Calculated properties

CrB-type vanadium monoboride / r2SCAN with the coupling to phonons / electronic heat capacity coefficient calculated with r2SCAN, after any correction for spin-orbit interaction: 1.63 mJ/(mol K²)
tetragonal LaLi2Nb2O7 [No. 139], (001)-oriented surface / r2SCAN / surface energy σ: 0.85 J m-2
orthorhombic CuRhS4Sn [No. 74] / Boltzmann equation in the hybrid HSE06 / coherence fraction κC/κL at 300 K (HSE06, BTE): 2.72 % / ratio of κL along the most conductive direction to that along the least conductive at 300 K (Boltzmann transport, HSE06): 1.11 / HSE06-BTE phonon thermal conductivity at 300 K, minimised over all directions: 6.23 W/m-K / mean relative phonon linewidth at 300 K (HSE06): 1.5 % / Tr(κph)/3 at 300 K at the HSE06 level: 6.55 W/m-K
Hg2CdSe2S [Imm2] / r2SCAN+rVV10 / B0: 56 GPa